Computed values

r2SCAN+rVV10 gives KAs₄O₆Br (space group P6/mmm) a min ω_opt(Γ) of 34 cm^-1 and a highest optical phonon frequency for q → 0 including the nonanalytic term of 810 cm^-1. r2SCAN+rVV10 predicts that Sr₂CdSbP (space group Cmc2₁) has a min ω_opt(Γ) of 50 cm^-1 and a highest optical phonon frequency for q → 0 including the nonanalytic term of 274 cm^-1. DFT-PBEsol gives Li7BaZn (space group Pmm2) a min ω_opt(Γ) of 46 cm^-1, a maximum phonon frequency ω_max at the Gamma point (no NAC) of 364 cm^-1 and a frequency of Ba vibrating in phase with its periodic images of 54 cm^-1. r2SCAN+rVV10 gives K₃SiF₇ (space group P4/mbm) a min ω_opt(Γ) of 37 cm^-1 and a highest optical phonon frequency for q → 0 including the nonanalytic term of 805 cm^-1. r2SCAN+D4 gives DySBr (space group Pmmn) a min ω_opt(Γ) of 47 cm^-1, a highest optical phonon frequency for q → 0 including the nonanalytic term of 343 cm^-1 and a lowest principal value of static εr of 5.15. r2SCAN+rVV10 gives Cs₂SiAs₂ (space group Ibam) a min ω_opt(Γ) of 43 cm^-1 and a highest optical phonon frequency for q → 0 including the nonanalytic term of 409 cm^-1. r2SCAN+rVV10 predicts that RuAsP (space group P2/m) has a min ω_opt(Γ) of 161 cm^-1, a highest optical phonon frequency for q → 0 including the nonanalytic term of 449 cm^-1 and a mean polar phonon frequency of 237 cm^-1. r2SCAN+rVV10 gives KBP2O7 (space group P-1) a min ω_opt(Γ) of 60 cm^-1 and a highest optical phonon frequency for q → 0 including the nonanalytic term of 1345 cm^-1.